DFT results

Crystal; Case; Theory; Bader charge on a single O atom at 1.0 Å from the defect centre [e]; Bader charge on a single O atom at 1.9 Å from the defect centre [e]; Bader charge on a single O atom at 2.0 Å from the defect centre [e]; Bader charge on a single O atom at 2.1 Å from the defect centre [e]; net Bader charge of one oxygen atom located 2.5 Å from the center of the defect, for the lower-valued of 2 kinds of site there [e]; net Bader charge of one oxygen atom located 2.5 Å from the center of the defect, for the higher-valued of 2 kinds of site there [e]
monoclinic HfO2; Nb dopant on a Hf site next to the O self-interstitial, net charge -1 e; r²SCAN; -1.20; -1.20; -1.23; -1.32; -1.33; -1.23